Simulation summary

Within r²SCAN+SOC, tetragonal Cu2PdV (I4/mmm) is found to have a D(E) averaged from about 0.4 eV below to about 0.4 eV above E_F of 0.666 states/eV per atom and a mixing enthalpy with respect to P4/mmm VCu3 and P4/mmm VPd3 of -51.28 meV/atom.
Within DFT-LDA, tetragonal ordered In2.5Ga0.5S4 (I-4) is found to have a D(E) averaged from about 0.4 eV below to about 0.4 eV above E_F of 0.257 states/eV per atom.
Within DFT (r2SCAN), trigonal C4MoSi2Ti5 (P3m1) is found to have a D(E) averaged from about 0.4 eV below to about 0.4 eV above E_F of 0.302 states/eV per atom.
Within DFT (r2SCAN), tetragonal In2NPSc4Y2 (I4/mmm) is found to have a D(E) averaged from about 0.4 eV below to about 0.4 eV above E_F of 0.499 states/eV per atom and a maximum zone-centre vibrational frequency of the computational cell of 465.5 cm^-1.
Within SCAN, Pb3Si2Ge (Cm) is found to have a D(E) averaged from about 0.4 eV below to about 0.4 eV above E_F of 0.108 states/eV per atom.
Within HISS, orthorhombic Hf2PdW (Cmmm) is found to have a D(E) averaged from about 0.4 eV below to about 0.4 eV above E_F of 0.528 states/eV per atom.
Within DFT (PBEsol), tetragonal AlMgNiPd (I4/mmm) is found to have a D(E) averaged from about 0.4 eV below to about 0.4 eV above E_F of 0.436 states/eV per atom, a Voigt–Reuss–Hill shear modulus of 43.62 GPa, a Young's modulus E in the Hill approximation of 117.0 GPa, a maximum zone-centre vibrational frequency of the computational cell of 337.7 cm^-1, a mixing enthalpy with respect to P4/mmm MgNi2Al and P4/mmm MgPd2Al of 21.94 meV/atom and a Poisson's ratio (Voigt–Reuss–Hill average) of 0.341.
hexagonal As4Ca3P2Sr3 (P-62m) was studied in DFT (PBEsol), where its D(E) averaged from about 0.4 eV below to about 0.4 eV above E_F equals 0.105 states/eV per atom, its Voigt–Reuss–Hill shear modulus equals 28.47 GPa, its Young's modulus E in the Hill approximation equals 71.30 GPa, its elastic modulus C11 equals 88.94 GPa, its elastic modulus C12 equals 37.26 GPa and its elastic modulus C13 equals 26.61 GPa.
Nb8AsP7 (Cmm2) (-0.8% biaxial strain in the (010) plane) was studied in DFT (PBEsol), where its D(E) averaged from about 0.4 eV below to about 0.4 eV above E_F equals 0.246 states/eV per atom, its strain energy E_s equals 2.100 meV/atom and its average in-plane stress (tensile positive) equals -2.626 GPa.
Within rVV10, monoclinic Ge3SiTa3Te4Zr (Cm) is found to have a D(E) averaged from about 0.4 eV below to about 0.4 eV above E_F of 0.434 states/eV per atom, a Voigt–Reuss–Hill shear modulus of 29.25 GPa, a Young's modulus E in the Hill approximation of 73.91 GPa, a maximum zone-centre vibrational frequency of the computational cell of 330.5 cm^-1, a mixing enthalpy with respect to I4mm ZrTa3Si4Te4 and I4mm ZrTa3Ge4Te4 of 3.658 meV/atom and a Poisson's ratio (Voigt–Reuss–Hill average) of 0.264.
trigonal Cd2InPt9 (P-3m1) was studied in HSEsol+SOC, where its D(E) averaged from about 0.4 eV below to about 0.4 eV above E_F equals 0.637 states/eV per atom and its mixing enthalpy with respect to Pm-3m Pt3In and Pm-3m Pt3Cd equals 5.677 meV/atom.
tetragonal InSc2Zr (P4/mmm) was studied in hybrid DFT (HSE06), where its D(E) averaged from about 0.4 eV below to about 0.4 eV above E_F equals 0.684 states/eV per atom.